DFT results

Task: estimate the r2SCAN result for alpha-magnesium sulfate (at 7.5 GPa).
Answer: GH 71.69 GPa, aggregate Young's modulus Y (VRH) 178.3 GPa, polycrystalline Poisson's ratio ν (Hill average) 0.244, longitudinal sound velocity vl (polycrystalline) 7.983 km/s and polycrystalline transverse sound velocity 4.648 km/s

Task: estimate the SevenNet-0+D3(BJ) (machine-learned potential) result for Li2CdSiSeSTe2 (space group Cm).
Answer: GH 6.06 GPa, aggregate Young's modulus Y (VRH) 17.00 GPa, highest phonon frequency at q = 0 for the cell used in the calculation 459.3 cm^-1, energy of mixing ΔE_mix (reference states: Li₂CdSiSe₂Te₂ and Li₂CdSiS₂Te₂, both in space group Fmm2) -2.174 meV/atom, polycrystalline Poisson's ratio ν (Hill average) 0.403 and longitudinal sound velocity vl (polycrystalline) 2.930 km/s

Task: estimate the PET-OMat-S (machine-learned potential) result for PtAl7 (space group C2/m).
Answer: GH 32.97 GPa, aggregate Young's modulus Y (VRH) 87.95 GPa, polycrystalline Poisson's ratio ν (Hill average) 0.334, longitudinal sound velocity vl (polycrystalline) 5.113 km/s, polycrystalline transverse sound velocity 2.553 km/s and elastic Debye temperature θD 340.1 K

Q: What does Stillinger-Weber (force field) give for HgCd₂Se₂Te (space group #8)?
A: The GH is 23.00 GPa, the aggregate Young's modulus Y (VRH) is 59.63 GPa, the polycrystalline Poisson's ratio ν (Hill average) is 0.296, the longitudinal sound velocity vl (polycrystalline) is 3.465 km/s, the polycrystalline transverse sound velocity is 1.865 km/s and the elastic Debye temperature θD is 200.0 K.

Q: What does MACE-MPA-0 (machine-learned potential) give for RuNbSi (space group #129)?
A: The GH is 89.91 GPa, the aggregate Young's modulus Y (VRH) is 233.2 GPa, the second-order elastic constant C11 is 234.4 GPa, the second-order elastic constant C12 is 121.6 GPa, the second-order elastic constant C13 is 174.9 GPa and the second-order elastic constant C33 is 430.1 GPa.

Task: estimate the MACE-MPA-0 (machine-learned potential) result for Al₂PtRh (space group #123).
Answer: GH 72.11 GPa, aggregate Young's modulus Y (VRH) 193.2 GPa, second-order elastic constant C11 294.0 GPa, second-order elastic constant C12 135.0 GPa, second-order elastic constant C13 175.3 GPa and second-order elastic constant C33 252.1 GPa

Q: What does PET-MAD-S 1.6+D3(BJ) (machine-learned potential) give for SnAuAs (space group #160)?
A: The GH is 16.43 GPa, the aggregate Young's modulus Y (VRH) is 44.47 GPa, the second-order elastic constant C11 is 59.77 GPa, the second-order elastic constant C12 is 23.17 GPa, the second-order elastic constant C13 is 34.52 GPa and the second-order elastic constant C33 is 233.3 GPa.

Q: What does PET-OMat-S (machine-learned potential) give for Al₃CuPd₂ (space group #123)?
A: The GH is 45.60 GPa, the aggregate Young's modulus Y (VRH) is 123.1 GPa, the second-order elastic constant C11 is 158.8 GPa, the second-order elastic constant C12 is 127.6 GPa, the second-order elastic constant C13 is 116.8 GPa and the second-order elastic constant C33 is 185.7 GPa.

Task: estimate the PET-OMat-S (machine-learned potential) result for Pt₂OsV (space group #123).
Answer: GH 149.7 GPa, aggregate Young's modulus Y (VRH) 379.2 GPa, second-order elastic constant C11 414.3 GPa, second-order elastic constant C12 214.3 GPa, second-order elastic constant C13 187.7 GPa and second-order elastic constant C33 433.5 GPa

Task: estimate the EAM (force field) result for Ni₂Co (space group #139).
Answer: GH 57.62 GPa, aggregate Young's modulus Y (VRH) 151.8 GPa, second-order elastic constant C11 257.9 GPa, second-order elastic constant C12 74.64 GPa, second-order elastic constant C13 103.8 GPa and second-order elastic constant C33 176.5 GPa

Q: What does PBEsol give for Ga₃NPAs (space group #44)?
A: The GH is 54.14 GPa, the aggregate Young's modulus Y (VRH) is 137.0 GPa, the polycrystalline Poisson's ratio ν (Hill average) is 0.265, the empirically estimated Vickers hardness is 8.175 GPa, the longitudinal sound velocity vl (polycrystalline) is 5.717 km/s and the polycrystalline transverse sound velocity is 3.231 km/s.

Task: estimate the PET-MAD-S 1.6 (machine-learned potential) result for Hg4ZnS4Te (space group Imm2).
Answer: GH 14.10 GPa, aggregate Young's modulus Y (VRH) 38.94 GPa, polycrystalline Poisson's ratio ν (Hill average) 0.381, longitudinal sound velocity vl (polycrystalline) 3.214 km/s, polycrystalline transverse sound velocity 1.410 km/s and elastic Debye temperature θD 159.4 K